Q: What does RPBE//rev-vdW-DF2 give for WF6(g) + 6 Zn(C2H5)2(g) → W(s) + 6 Zn(C2H5)F(g) + 6 C2H4(g) + 3 H2(g) (remark: this method missed its lab check, putting depositions too far uphill)?
A: The electronic reaction energy ΔE_r is 4.37 eV, the Gibbs reaction energy at 200 °C, all gases at 1 bar each is -1.85 eV, the Gibbs reaction energy at 300 °C, all gases at 1 bar each is -2.96 eV and the Gibbs reaction energy at 400 °C, all gases at 1 bar each is -4.07 eV.

Task: estimate the finite-field PBEsol result for those unreacted O-H bonds that were held in place (4 per cell) around the step O-HfBr3* + NH3 → O-HfBr2(NH2)* + HBr (earlier: HfBr4 binds at O-H and loses Br as HBr) on alpha-cristobalite SiO2 (101) surface carrying 4.9 × 10¹⁴ single silanols/cm² (cell covering 1.6 square nanometres) (remark: not checked against measurements; another conformer than in r2SCAN+rVV10; each bond is taken as a local mode).
Answer: combined infrared band strength of their stretches prior to the step, for polarisation normal to the surface 197 km/mol

Q: What does ωB97M-V without VV10//ωB97X-D3(BJ) give for gaseous Sb(SiMe3)Cl2 (name: dichloro(trimethylsilyl)antimony) (remark: not checked against measurements)?
A: The mean static electronic polarizability ⟨α⟩ is 20.2 Å³.

Q: What does HSE06 (relaxed in HSE06) give for amorphous InGaZnO4 (quenching rate = 270 K/ps) with one O atom replaced by Cl (site-averaged, E_F at the CBM, relative to ½Cl2 and ½O2) (remark: a learned potential made the glass; not checked against measurements)?
A: The formation energy of the defect in the +1 charge state is 1.85 eV.

Task: estimate the CCSD(T)//ωB97X-D3(BJ) result for the gas-phase ion-pair formation e⁻ + TiCp(NMe2) → TiCp⁺ + NMe2⁻ + e⁻ (remark: not checked against measurements).
Answer: minimum energy thermochemically required for the reaction at 0 K 8.91 eV

Q: What does ωB97X-D3(BJ) give for the transition state of the gas-phase ligand exchange Ti(N(CH3)2)3Cp + AlH3 → TiH(N(CH3)2)3 + AlH2Cp (elementary reaction 1 of 2 in the spin-singlet route)?
A: The Ti–C separation for the bond that undergoes scission in the reaction is 2.43 Å, the MBO of the Ti–C bond that breaks in the reaction is 1.09, the Al–H separation for the bond that undergoes scission in the reaction is 1.59 Å, the MBO of the Al–H bond that breaks in the reaction is 0.74, the Ti–H distance (bond formed in the reaction) is 2.31 Å and the MBO(Ti–H) for the bond formed during the reaction is 0.22.

Q: What does RPBE on r2SCAN geometries give for one impact of a neutral 50 eV Ar atom on pristine Cu(111) (incident axis tilted 30° from the surface normal, two top-layer Cu atoms 0.53 and 1.92 Å off axis, slab T = 0 K, at the time step of largest force on the projectile) (remark: not checked against measurements; one trajectory, not a mean)?
A: The E_pot − E_pot(slab at rest, projectile at ∞) is 29.64 eV.

Task: estimate the PBEsol result for the hcp Ru(0001) / 3.5 H atoms per nm² / hcp Ru(0001) junction (listed from the bottom up, close-packed rows parallel) (remark: the same calculation in r2SCAN missed its lab check; an idealized interface).
Answer: work of separation at the weakest cut 5.52 J m-2

Task: estimate the PBEsol ΔSCF on r2SCAN+rVV10 geometries result for an O atom (bonded to C, and to Hf of the surface; accepting an H bond from N) of intact adsorbed CO2 on amine-functionalized monoclinic HfO2(001) bearing 3.8 bridging NH2 and 3.8 bridging OH groups per square nanometer (surface coverage 0.95 nm⁻²) (remark: not checked against measurements; the surface is metastable, as it has a lower form; at best metastable, as a reacted form is lower).
Answer: O 1s binding energy shift relative to O bonded to C in gas-phase CO2 -5.51 eV

Q: What does r2SCAN+rVV10 give for BCl3 on hydroxylated α-Al2O3 (1-102) with 4.1 on-top OH and 4.1 bridging OH groups per nm² (molecular adsorption, coverage 0.82 nm⁻²)?
A: The total Bader charge summed over the adsorbate atoms, net of nuclear charge is -0.02 e and the vacuum level shift upon adsorption is 0.69 eV.

Q: What does r²SCAN give for Pt on Ti's site in Pb2ZrTiO6 in R3m?
A: The nearest-neighbor Pt-O distance (charge state +1) is 1.95 Å, the Pt off-site displacement, q = +1 is 0.12 Å, the nearest-neighbor Pt-O distance (charge state 0) is 2.00 Å, the Pt off-site displacement, q = 0 is 0.12 Å, the nearest-neighbor Pt-O distance (charge state -2) is 2.00 Å and the Pt off-site displacement, q = -2 is 0.75 Å.

Q: What does r2SCAN+rVV10 give for one H2O molecule in amorphous GeO2 (at one cell's lowest site, centred 2.51 Å from the nearest atom of the undisturbed glass, closest contact H to O 1.62 Å, at rest) (remark: a learned potential made the glass)?
A: The molecular Bader charge is 0.08 e, the maximum bond length in the molecule is 0.998 Å, the maximum atomic displacement of the glass is 0.44 Å and the E_strain (glass) is 0.68 eV.